Task: estimate the HSE06 result for PdGa2Br8 (space group C2/m).
Answer: computed least direct gap 2.77 eV and computed band gap with spin-orbit coupling 2.60 eV

Q: What does r²SCAN give for La₃Au₅Zn₆ (space group #71)?
A: The permittivity at 633 nm (ε1) is -9.2 and the permittivity at 633 nm (ε2) is 18.

Task: estimate the r²SCAN result for BiPd₂Se₃ (space group #164).
Answer: shear modulus 19.7 GPa, Young's modulus 53.0 GPa, Poisson ratio 0.35, density 8.16 g/cm³, hydrostatic bulk modulus 57.5 GPa and universal anisotropy index 1.0

Task: estimate the r²SCAN result for Ca3Mg2Ag4 (space group C2/m).
Answer: colour CIELAB (L*) 90, colour CIELAB (a*) -1, colour CIELAB (b*) 0.00 and colour CIELAB (C*) 1